tetragonal TiCuGe [#129] | optB88-vdW | electronic DOS in a window of about ±0.2 eV centered on the Fermi energy: 0.502 states/eV per atom
GaF [Imma] | DFT (LDA) | lowest zone-center optical phonon frequency (negative if imaginary): 77.65 cm⁻¹
tetragonal NbCu4 [#87] | hybrid DFT (HSE06) | V/N: 13.1 A^3/atom
rhombohedral CaCuZn2 [#160] | PET-MAD-S 1.6 (machine-learned potential) | bulk modulus: 52 GPa
orthorhombic Zr2AgIn [#65] | HSE03 | computed band gap Eg: 0.00 eV
tetragonal ordered Mg0.25Hg0.25Zn0.5Se [#121] | MS0 | CBM effective mass: 0.13 m₀
tetragonal B5N4P [#82], +1.6% uniaxial strain parallel to [001] | PET-OMat-S (machine-learned potential) | V/N: 7.1 A^3/atom
Nb4CN [P-3m1] | SevenNet-l3i5 (machine-learned potential) | bulk modulus: 220 GPa
tetragonal BeMg2ZnTe4 [#111] | DFT-PBEsol | polycrystalline longitudinal sound velocity: 3.877 km s⁻¹ | S-wave velocity of the polycrystalline material: 1.980 km s⁻¹ | θD^el: 215.1 K
orthorhombic Ba2WO5 [#62], +2% uniaxial strain parallel to [001] | DFT-PBEsol | lowest zone-center optical phonon frequency (negative if imaginary): 44.91 cm⁻¹ | average ε∞: 4.629 | isotropically averaged refractive index n(λ → ∞): 2.151
rhombohedral MgCdZnTe3 [#160] | DFT-PBEsol | elastic stiffness c13: 27.77 GPa | elastic stiffness c33: 75.13 GPa | elastic stiffness c44: 11.82 GPa | ν (Hill average): 0.341 | polycrystalline longitudinal sound velocity: 3.455 km s⁻¹ | S-wave velocity of the polycrystalline material: 1.695 km s⁻¹
tetragonal CaMg2Al2 [#139] | DFT (r2SCAN) | density: 1.965 g cm⁻³ | mean NN distance: 2.837 Å | unit cell dimension a: 4.414 Å | c-axis length: 12.37 Å | Al-site bond distance averaged over the first neighbor shell: 2.546 Å